DFT results

ordered Hf4.5Ti1.5Ga2N (I4mm, #107) was studied in PBEsol, where its formation energy equals -0.65 eV per atom.
Within r2SCAN, InAl4AsSbP3 (Cm) is found to have a formation energy of -0.53 eV per atom.
Within MACE-MPA-0 (machine-learned potential), KNaPtAs2 (Cmcm, #63) is found to have a formation energy of -0.47 eV per atom.
V2Zn3HgGa2 (Fmmm) was studied in PBEsol, where its formation energy equals -0.04 eV per atom.
Within TM, ScPd6Ga2 (C2/m, #12) (remark: doubtful: it includes the strain energy of another functional's geometry) is found to have a formation energy of -0.65 eV per atom.
Li2MgCoF6 (R3, #146) was studied in r2SCAN+rVV10 (remark: doubtful: it includes the strain energy of another functional's geometry), where its formation energy equals -3.14 eV per atom.
Within r2SCAN, TaNb2Si6 (C222, #21) is found to have a formation energy of -0.51 eV per atom.
Within MACE-MPA-0+D3(BJ) (machine-learned potential), CaMg2Hg3O6 (C2/m, #12) is found to have a formation energy of -1.78 eV per atom.
Within rVV10, NbPt2 (I4/mmm, #139) (remark: doubtful: it includes the strain energy of another functional's geometry) is found to have a formation energy of -0.63 eV per atom.
Within r2SCAN+rVV10, FeCoPtNi (I-4m2, #119) (remark: doubtful: it includes the strain energy of another functional's geometry) is found to have a formation energy of -0.17 eV per atom.
Within r2SCAN, Sb6S2Te7 (C2/m, #12) is found to have a formation energy of -0.13 eV per atom.
Nb2N3 (Pnma, #62) was studied in r2SCAN, where its formation energy equals -1.13 eV per atom.
W2Ga2Al7 (C2/m) was studied in PET-OMat-S (machine-learned potential), where its formation energy equals -0.06 eV per atom.
Within WC, Zr6MoRh (I4/mmm, #139) (remark: doubtful: it includes the strain energy of another functional's geometry) is found to have a formation energy of -0.21 eV per atom.
ordered In0.25Ga0.75P0.25As0.75 (P1, #1) was studied in LDA (remark: doubtful: it includes the strain energy of another functional's geometry), where its formation energy equals -0.28 eV per atom.
Within PBEsol, ordered Al1.5Ga0.5GeO5 (Cm, #8) is found to have a formation energy of -2.41 eV per atom.
Within PBEsol, TiTa2C2 (C2/c, #15) is found to have a formation energy of -0.72 eV per atom.
Within r2SCAN, LiZn7Ag6 (Amm2, #38) is found to have a formation energy of -0.07 eV per atom.
ordered Ba2.5Sr0.5Ti2O7 (Amm2, #38) was studied in r2SCAN, where its formation energy equals -3.38 eV per atom.
Sc6S5 (C2/m) was studied in optB88-vdW, where its formation energy equals -2.01 eV per atom.
Within rev-vdW-DF2, SnTe3 (P4/nmm, #129) (remark: doubtful: it includes the strain energy of another functional's geometry) is found to have a formation energy of -0.13 eV per atom.
CaCu4Zn4 (I4/m, #87) was studied in vdW-DF-cx (remark: doubtful: it includes the strain energy of another functional's geometry), where its formation energy equals -0.05 eV per atom.
Within PET-OMat-S+D3(BJ) (machine-learned potential), ordered Ga0.5Al0.25In0.25Te0.375Se0.125S0.5 (Cm, #8) is found to have a formation energy of -0.52 eV per atom.
Within PBEsol, FeCoNi8 (P4/m, #83) is found to have a formation energy of -0.02 eV per atom.
Within PBEsol, CsCuF3 (I4/mcm) is found to have a formation energy of -2.06 eV per atom.
Within HSE06, Ir7NiSn2Ge2 (Cm, #8) (remark: doubtful: it includes the strain energy of another functional's geometry) is found to have a formation energy of -0.16 eV per atom.
Pd10ZnCuBi2 (I4/mmm, #139) was studied in MS1 (remark: doubtful: it includes the strain energy of another functional's geometry), where its formation energy equals -0.21 eV per atom.
CuAu2Te4 (C2/m, #12) was studied in BEEF-vdW (remark: doubtful: it includes the strain energy of another functional's geometry), where its formation energy equals 0.07 eV per atom.
Within r2SCAN+SOC, Sn3Cu2Ag (R-3c, #167) is found to have a formation energy of 0.07 eV per atom.
Within PET-OMAD-S (machine-learned potential), Ca4Ga2N (I41/amd, #141) is found to have a formation energy of -0.65 eV per atom.
Within LDA, NiSe4S2F2 (Cm, #8) is found to have a formation energy of -0.53 eV per atom.
Within HSE06, IrRhZnGa (F-43m, #216) is found to have a formation energy of -0.67 eV per atom.